crystal & space group & case & method & remark & IP [eV] \\
\hline
BaNd₂CoS₅ & #140 & (001)-oriented surface, a half layer of S termination above BaCo, from the bulk band edges & HSE06 hybrid DFT & 4f levels left out & 6.84 \\